| formula | symmetry | case | theory | remark | result | observed |
|---|---|---|---|---|---|---|
| cinnabar HgTe | P3_121 | - | DFT-PBEsol | - | arithmetic mean of the Voigt and Reuss shear moduli 14.76 GPa; VRH-averaged elastic modulus E 38.34 GPa; C11 47.94 GPa; C12 16.65 GPa; C13 26.04 GPa; C33 56.29 GPa | HgTe (F-43m): shear modulus 14.6 GPa (290 K, Hill average from single-crystal stiffnesses), Young's modulus 39.4 GPa (290 K, Hill average from single-crystal stiffnesses) |
| Ru4Co3Ni | P4/mmm | - | LAK | - | magnetic moment 1.79 μB per atom | - |
| orthorhombic ZnSiN2 | Pna2_1 | +1.5% uniaxial strain along [010] | HSE06@PBE | - | calculated energy gap 4.55 eV | - |
| TiSiO4 | F-43m | - | r²SCAN+D3(BJ)-ATM | - | E_f -3.08 eV atom⁻¹ | - |
| RbTlNiO2 | Cccm | - | DFT-r2SCAN | - | magnetic moment 0.42 μB per atom | - |
| SrCdO2 | P4/mmm | - | DFT-PBEsol | - | bulk modulus B 93 GPa | - |
| W4S7Te | Cm | -1.6% uniaxial strain along [100] | PBE+D3(BJ) | - | hole effective mass (harmonic mean over directions) 0.790 mₑ; strain energy 3.370 meV/atom; uniaxial normal stress (compression negative) -3.605 GPa | - |
| BiS2 | P-3m1 | - | r²SCAN+D4 | doubtful: it relaxed to a cell whose proportions differ from the given one's by over 8% | E_f -0.15 eV atom⁻¹ | - |